DFT results

Calculations on the hexagonal diamond Sn(0001) surface (P6$_3$/mmc) (3.8 Å slab, dangling bonds saturated with H) with rSCAN (remark: doubtful: it includes the strain energy of another functional's geometry) yield an excess energy per unit surface area vs. the bulk and free H$_2$ molecules of 0.335 J m⁻².
Calculations on the zincblende Si$_{0.5}$Ge$_{0.5}$(110) surface (9.8 Å slab, dangling bonds saturated with H) with DFT-PBEsol yield an excess energy per unit surface area vs. the bulk and free H$_2$ molecules of 0.260 J m⁻².
With PBE+D3(BJ), we obtain for the 3C-SiC(110) surface (4.6 Å slab, dangling bonds saturated with H) (remark: doubtful: it includes the strain energy of another functional's geometry) an excess energy per unit surface area vs. the bulk and free H$_2$ molecules of 0.214 J m⁻².
Calculations on the SnSi$_2$Ge$_3$(11$\bar{2}$0) surface (P3m1) (4.0 Å slab, dangling bonds saturated with H) with DFT-r2SCAN (remark: doubtful: it includes the strain energy of another functional's geometry) yield an excess energy per unit surface area vs. the bulk and free H$_2$ molecules of 0.221 J m⁻².